crystal & space group & case & theory & remark & result \\
\hline
nickel monosilicide (NiSi) & Pnma & free-standing 1.11 nm thick (001) film, 16 atomic layers thick, terminated on each side by Si 0.59 Å above the next Ni plane before relaxation, ordered top-side F adsorption at 5.9×10¹⁴ atoms/cm², [010] transport at 300 K & r2SCAN & not checked against measurements & ballistic conductance normalised to width 8.28 G₀/nm; conductance per unit cross-section in the ballistic limit 0.576 ×10¹⁵ S/m²; conductance per unit cross section relative to bulk in the ballistic limit 1.02; ratio of electrical conductivity to that of the bulk for a common constant relaxation time 0.824; ballistic conductance normalised by that of the bare film for the same transport direction 1.08 \\
Al3Ir & P63/mmc & free-standing 0.46 nm thick (10-10) film, 4 atomic layers, Al-terminated on both sides, T = 300 K, transport along [1-210] & r2SCAN & not checked against measurements; partly reconstructed from the ideal cut & ballistic conductance normalised to width 3.61 G₀/nm; conductance per unit cross-section in the ballistic limit 0.605 ×10¹⁵ S/m²; conductance per unit cross section relative to bulk in the ballistic limit 2.58; ratio of electrical conductivity to that of the bulk for a common constant relaxation time 2.71 \\
titanium (Ti) & P63/mmc & free-standing 1.39 nm thick (0001) film, at 300 K, for charge transport in the [11-20] direction in a slab of 6 atomic planes & r2SCAN & not checked against measurements; magnetic here, unlike the bulk, perhaps spuriously; functionals differ widely on its moments & ballistic conductance normalised to width 9.91 G₀/nm; conductance per unit cross-section in the ballistic limit 0.552 ×10¹⁵ S/m²; conductance per unit cross section relative to bulk in the ballistic limit 0.901; ratio of electrical conductivity to that of the bulk for a common constant relaxation time 0.798; majority-spin fraction of the ballistic conductance 59 % \\
Cu3Al & Pmmn & free-standing 1.34 nm thick (001) film, [100] transport at 300 K, Al/Cu termination on both sides with the cut 0.77 Å above the next Cu layer, 12 atomic layers, axes chosen so that a is shorter than b & PBEsol on rescaled r2SCAN geometries & not checked against measurements & ballistic conductance normalised to width 15.1 G₀/nm; conductance per unit cross-section in the ballistic limit 0.875 ×10¹⁵ S/m²; conductance per unit cross section relative to bulk in the ballistic limit 0.829; ratio of electrical conductivity to that of the bulk for a common constant relaxation time 0.798 \\
triniobium aluminide (Nb3Al) & Pm-3n & free-standing 1.5 nm thick (100) film, 11-atomic-layer slab, Al/Nb termination on both surfaces, T = 300 K, transport along the higher-conductivity in-plane <100> direction & r2SCAN & not checked against measurements; magnetic here, unlike the bulk, perhaps spuriously; functionals differ widely on its moments & ballistic conductance per unit width for a Fermi level shift of -0.2 eV 8.03 G₀/nm; ballistic conductance per unit width for a Fermi level shift of -0.1 eV 7.13 G₀/nm; ballistic conductance per unit width for a Fermi level shift of +0.1 eV 6.50 G₀/nm; ballistic conductance per unit width for a Fermi level shift of +0.2 eV 6.50 G₀/nm \\
OsAl & Pm-3m & free-standing 1.91 nm thick (110) film, at 300 K, for charge transport in the [1-10] direction in a slab of 9 atomic planes & PBEsol on rescaled r2SCAN geometries & not checked against measurements & ballistic conductance per unit width for a Fermi level shift of -0.2 eV 24.7 G₀/nm; ballistic conductance per unit width for a Fermi level shift of -0.1 eV 24.0 G₀/nm; ballistic conductance per unit width for a Fermi level shift of +0.1 eV 22.0 G₀/nm; ballistic conductance per unit width for a Fermi level shift of +0.2 eV 20.7 G₀/nm \\
Al2Sc & Fd-3m & free-standing 2.4 nm thick (111) film, 21 atomic layers thick, terminated on each side by Al 1.64 Å above the next Sc plane before relaxation, current in the [10-1] direction at 300 K & r2SCAN & not checked against measurements & ballistic conductance normalised to width 13.8 G₀/nm; conductance per unit cross-section in the ballistic limit 0.444 ×10¹⁵ S/m²; conductance per unit cross section relative to bulk in the ballistic limit 0.817; ratio of electrical conductivity to that of the bulk for a common constant relaxation time 0.629 \\
trimolybdenum silicide (Mo3Si) & Pm-3n & free-standing 0.92 nm thick (100) film, 7-atomic-layer slab, Mo/Si termination on both surfaces, T = 300 K, transport along the higher-conductivity in-plane <100> direction & PBEsol on rescaled r2SCAN geometries & not checked against measurements & ballistic conductance normalised to width 8.51 G₀/nm; conductance per unit cross-section in the ballistic limit 0.723 ×10¹⁵ S/m²; conductance per unit cross section relative to bulk in the ballistic limit 0.892; ratio of electrical conductivity to that of the bulk for a common constant relaxation time 0.578 \\
palladium monosilicide (PdSi) & Pnma & free-standing 1.23 nm thick (001) film, 16 atomic layers thick, terminated on each side by Si 0.73 Å above the next Pd plane before relaxation, current in the [010] direction at 300 K & RPBE on rescaled r2SCAN geometries & not checked against measurements & ballistic conductance normalised to width 9.08 G₀/nm; conductance per unit cross-section in the ballistic limit 0.567 ×10¹⁵ S/m²; conductance per unit cross section relative to bulk in the ballistic limit 1.17; ratio of electrical conductivity to that of the bulk for a common constant relaxation time 0.778 \\
ditungsten nitride (W2N) & I41/amd & free-standing 0.39 nm thick (001) film, 6 atomic layers, both faces W-terminated and cut 0.14 Å above the next N layer, T = 300 K, current along the more conductive in-plane <100> axis & PBEsol + non-self-consistent spin-orbit coupling on rescaled r2SCAN geometries & not checked against measurements & ballistic conductance normalised to width 4.29 G₀/nm; conductance per unit cross-section in the ballistic limit 0.849 ×10¹⁵ S/m²; conductance per unit cross section relative to bulk in the ballistic limit 0.955; ratio of electrical conductivity to that of the bulk for a common constant relaxation time 1.31 \\
diplatinum silicide (Pt2Si) & I4/mmm & free-standing 1.43 nm thick (112) film, at 300 K, for charge transport in the [1-10] direction in a slab of 7 atomic planes & PBEsol + non-self-consistent spin-orbit coupling on rescaled r2SCAN geometries & not checked against measurements & ballistic conductance per unit width for a Fermi level shift of -0.2 eV 5.85 G₀/nm; ballistic conductance per unit width for a Fermi level shift of -0.1 eV 6.20 G₀/nm; ballistic conductance per unit width for a Fermi level shift of +0.1 eV 6.29 G₀/nm; ballistic conductance per unit width for a Fermi level shift of +0.2 eV 5.70 G₀/nm \\
osmium (Os) & P63/mmc & free-standing 1.08 nm thick (0001) film, 5-atomic-layer slab, ordered H adsorption on the top side at a coverage of 7.7 × 10¹⁴ atoms/cm², conduction along [11-20] at 300 K & r2SCAN & not checked against measurements & ballistic conductance normalised to width 19.3 G₀/nm; conductance per unit cross-section in the ballistic limit 1.39 ×10¹⁵ S/m²; conductance per unit cross section relative to bulk in the ballistic limit 1.18; ratio of electrical conductivity to that of the bulk for a common constant relaxation time 0.841; ballistic conductance normalised by that of the bare film for the same transport direction 0.881 \\
vanadium disilicide (VSi2) & P6222 & free-standing 0.74 nm thick (10-11) film, 16 atomic planes, both surfaces truncated at the Si plane 0.60 Å above the next Si plane, current in the [1-210] direction at 300 K & r2SCAN & not checked against measurements; magnetic here, unlike the bulk, perhaps spuriously; functionals differ widely on its moments & ballistic conductance normalised to width 2.12 G₀/nm; conductance per unit cross-section in the ballistic limit 0.222 ×10¹⁵ S/m²; conductance per unit cross section relative to bulk in the ballistic limit 0.543; ratio of electrical conductivity to that of the bulk for a common constant relaxation time 0.409; majority-spin fraction of the ballistic conductance 32 % \\
osmium monosilicide (OsSi) & Pm-3m & free-standing 1.87 nm thick (110) film, at 300 K, for charge transport in the [1-10] direction in a slab of 9 atomic planes & RPBE on rescaled r2SCAN geometries & not checked against measurements & ballistic conductance normalised to width 11.8 G₀/nm; conductance per unit cross-section in the ballistic limit 0.484 ×10¹⁵ S/m²; conductance per unit cross section relative to bulk in the ballistic limit 1.01; ratio of electrical conductivity to that of the bulk for a common constant relaxation time 0.588 \\
PtAl & P213 & free-standing 1.22 nm thick (100) film, 10 atomic layers, Al/Pt termination on both surfaces, each cut 0.92 Å above the next Al/Pt layer, ordered H adlayer on the top surface at 4.2 atoms/nm², T = 300 K, transport along the higher-conductance in-plane <100> direction & r2SCAN & not checked against measurements & ballistic conductance per unit width for a Fermi level shift of -0.2 eV 5.09 G₀/nm; ballistic conductance per unit width for a Fermi level shift of -0.1 eV 4.81 G₀/nm; ballistic conductance per unit width for a Fermi level shift of +0.1 eV 4.93 G₀/nm; ballistic conductance per unit width for a Fermi level shift of +0.2 eV 4.58 G₀/nm \\
tungsten carbide (WC) & P-6m2 & free-standing 3.06 nm thick (11-20) film, at 300 K, for charge transport in the [1-100] direction in a slab of 21 atomic planes & PBEsol + non-self-consistent spin-orbit coupling on rescaled r2SCAN geometries & not checked against measurements; functionals differ widely on its moments & ballistic conductance per unit width for a Fermi level shift of -0.2 eV 12.5 G₀/nm; ballistic conductance per unit width for a Fermi level shift of -0.1 eV 11.8 G₀/nm; ballistic conductance per unit width for a Fermi level shift of +0.1 eV 10.5 G₀/nm; ballistic conductance per unit width for a Fermi level shift of +0.2 eV 10.3 G₀/nm \\